Compound & Symmetry & System & Functional & Remark & Result \\
\hline
cyclo[CH(O)CHCH2CHCHCH] adsorbed on Rh(211) & - & - & optB88-vdW//rev-vdW-DF2 & the same calculation in rev-vdW-DF2 missed its lab check & formation energy (against H2O(g), CH4(g) and H2(g)) 5.09 eV \\
orthorhombic TiSi & Pnma & randomly distributed Ti_Si substitutional defects, 6% of Si sites, equivalent to 3.1 per 100 total lattice sites & r²SCAN on PBEsol geometries & run without spin, though such a defect may be magnetic & density of states at the Fermi level 0.49 states/(eV atom) \\
clean NiSi(010) slab (Miller indices referred to the Pnma cell with b shortest) & - & surface Si atom (bonded to 4 Ni and Si, and to Br of the adsorbate; 0.1 Å above the adsorbate-free surface's top heavy atom) beside adsorbed atomic Br, θ = 0.89 nm⁻² & RPBE ΔSCF on r²SCAN+rVV10 geometries & its lab check passed, but had no case like this; the thin slab distorts; the surface is metastable, as it has a lower form & core-level Si 2p3/2 binding energy (from the Fermi level, calibrated to one measured line) 99.84 eV; core-level Si 2p3/2 binding-energy shift (relative to the substrate's own line) 0.16 eV \\
fcc Cu & - & vacancy-assisted diffusion of substitutional cobalt on copper sites, path: the lowest for long-range travel & r²SCAN & - & migration barrier 0.80 eV \\
the gas-phase dissociative electron attachment e⁻ + Si(NMe2)3(OEt) → Si(NMe2)2(OEt)⁻ + NMe2 & - & - & ωB97M-V//ωB97X-D3(BJ) & not checked against measurements & thermochemical threshold energy at 0 K 3.12 eV \\
surface dissociation step AlH(CH$_3$)$_2$F* + * → Al(CH$_3$)$_2$F* + H* on Al/Ir-terminated IrAl(110) & - & - & rev-vdW-DF2 & - & Al-H distance in the transition state (breaking bond) 2.80 Å; magnitude of the transition state's imaginary frequency (rigid slab) 342 cm-1; net Bader charge on the adsorbate in the transition state 0.06 e; zero-point correction to the forward barrier -0.07 eV \\
substitutional nitrogen impurity (N_O) in an amorphous oxide of In and Ga in the atomic ratio 2:1 & - & average over sites & DD-PBE0 & a learned potential made the glass; not checked against measurements, and a related check on crystals missed; a single hole may be bound too weakly & transition level below conduction band (+1/0) 0.90 eV; transition level below conduction band (0/-1) 0.89 eV; transition level above valence band (+1/0) 2.33 eV; transition level above valence band (0/-1) 2.34 eV \\
inward transport of hydrogen atoms at the (100)-oriented palladium surface & - & θ_H = 1.6 atoms/nm², lowest subsurface minimum ≤ 2.15 Å deep → lowest minimum 2.15–4.3 Å deep, tunneling excluded & r²SCAN+rVV10 + harmonic transition-state theory on rescaled rev-vdW-DF2 geometries and vibrations & - & log10 of the rate constant in s⁻¹ (200 °C) 10.5; log10 of the rate constant in s⁻¹ (300 °C) 10.9; log10 of the rate constant in s⁻¹ (400 °C) 11.3 \\
beta-Si$_3$N$_4$ & P6$_3$/m & carbon–boron defect pair (C$_\text{Si}$–B$_\text{Si}$), most favourable atomic arrangement for each defect charge & HSE & the pair may not be bound; its two charges lie on unlike sites or axes; not checked against measurements & transition level above valence band (0/-1) 1.38 eV; pressure coefficient of the transition level's height above the valence band (0/-1) -41 meV/GPa; pressure coefficient of the transition level's depth below the conduction band (0/-1) 55 meV/GPa \\
cubic ZnS & F$\bar{4}$3m & Shockley partial with its Burgers vector at 90° to the dislocation line, 1/6⟨112⟩(111) slip system, line along ⟨110⟩, most stable core structure found, dipole array with a core–core distance of 18 Å & r²SCAN & not checked against measurements & smallest bond angle (at the S core) 97 degrees; largest bond angle (at the S core) 120 degrees; lowest change in an atom's Voronoi volume from the bulk (at the S core) -3.1 %; highest change in an atom's Voronoi volume from the bulk (at the S core) 8.0 % \\
fluorinated ($\bar{1}$11)-oriented slab of monoclinic ZrO$_2$ with 18.0 × 10¹⁴ fluorine atoms per cm² & - & reaction Zr* + 4 F* + 2 HCOOH(g) → Zr vacancy + ZrF2(HCOO)2(g) + 2 HF(g) at a top Zr atom (originally bonded to already come out onto the surface, 6.4 Å from its site, and has 6 F), with surface reconstruction, 1.33 nm² surface cell & HSE06-D3(BJ)//r²SCAN+rVV10 & r2SCAN+rVV10 missed its lab check on which materials etch; the surface has many rebuilt forms, and lower ones may exist; the surface is metastable, as it has a lower form & overall reaction energy per atom removed 2.89 eV \\
Si–Si bond scission in SiH$_3$-SiH$_3$ (Si cluster model) by aqueous HF$_2$⁻ & - & 3 added explicit waters, c(etchant) = 1 mol/L, along the associative path & ωB97M-V/SMD//B3LYP-D4 & this method missed its lab check & gas-phase electronic part of the Gibbs energy barrier at 25 °C 16.1 kJ/mol; continuum solvation part of the Gibbs energy barrier at 25 °C 26.2 kJ/mol; zero-point part of the Gibbs energy barrier at 25 °C 4.2 kJ/mol; thermal enthalpy part of the Gibbs energy barrier at 25 °C 2.9 kJ/mol; entropic (-TΔS) part of the Gibbs energy barrier at 25 °C 39.6 kJ/mol \\
unsupported (112) thin film of I41/amd anatase TiO$_2$ with a thickness of 6 metal-atom layers & - & HF adsorbed on both faces, 1 per 29 Å² on each & r²SCAN+rVV10 & not checked against measurements & surface stress along the cell's 5.34 Å edge (positive if tensile) -0.37 N/m; surface stress perpendicular to the cell's 5.34 Å edge (positive if tensile) 0.30 N/m; magnitude of the shear surface stress along the cell's 5.34 Å edge 0.00 N/m \\
Ta(NH$_2$)Cl$_2$* → Ta(NH)Cl$_2$* + H* on the N-terminated ε-TaN(10$\bar{1}$1) surface & - & - & r²SCAN+rVV10//rev-vdW-DF2 & this method puts whole depositions too far uphill & reaction energy (each species adsorbed separately) -1.46 eV \\
[VOCl(OH)$_2$(H$_2$O)]⁻ dissolved in water & - & trigonal bipyramidal, doublet & B3LYP-D4/C-PCM with no outer waters & - & O-H bond length of the most positive H 0.972 Å; zero-point energy 143.8 kJ/mol; coordination number of V 5 \\
interstitial H in amorphous Ga-Zn oxide (Ga:Zn = 2:1) & - & 168-atom sample no. 3, Fermi level at the conduction band minimum, against ½H2 & HSE06 (relaxed in HSE06) & a learned potential made the glass; the activation energy is too high, to judge by measurements & lowest formation energy plus long-range migration barrier (charge +1) 0.95 eV \\